Calculated properties

r2SCAN+U predicts that Sr2NpZrO6 [C2/m] has a quadrupole coupling size (Zr) of 10.0 MHz and a highest NQR line (Zr) of 3.01 MHz. DFT (r2SCAN) gives Nb2Ni3Pt4 [C2/m] an electrons per atom (filled shells, Nb 4d) of 4.2, a band centre from the Fermi level (filled shells, Nb 4d) of -3.27 eV, an electrons per atom (filled shells, Ni 3d) of 8.8, a band centre from the Fermi level (filled shells, Ni 3d) of -1.59 eV, an electrons per atom (filled shells, Pt 5d) of 8.9 and a band centre from the Fermi level (filled shells, Pt 5d) of -3.98 eV. r2SCAN+rVV10 gives Rb3KCu2Sb2 [Pm] a nearest neighbours (Cu–Sb) of 2.49 Å, a nearest neighbours (Rb–Cu) of 3.59 Å and a nearest neighbours (Rb–K) of 3.59 Å. DFT (r2SCAN) predicts that Ca3Cu7Ga2 [R-3m] has a unscreened plasma energy of free electrons of 3.80 eV, a lowest plasmon of 11.87 eV, a plasmonic quality −ε1/ε2 at 633 nm of 1.0, a sunlight absorbed by an opaque piece of 27 %, a daylight through a 10 nm film of 35 % and a width of hyperbolic range of 0.00 eV. DFT (r2SCAN) gives KLiYF5 [P21/c] a volume of 13.7 Å³ per atom. DFT (r2SCAN) predicts that K3LaSi2O7 [P63/mmc] has a hole mass (in the ab plane) of 1.8 m_e. r2SCAN+rVV10 predicts that PbO [Aem2] has an electron mass (along b) of 0.26 m_e, an electron mass (along c) of 0.28 m_e and an electron mass (along a) of 0.51 m_e. hybrid DFT (HSE06) gives ThTe2Cl2 [C2/m] a computed band gap with spin-orbit coupling of 0.00 eV.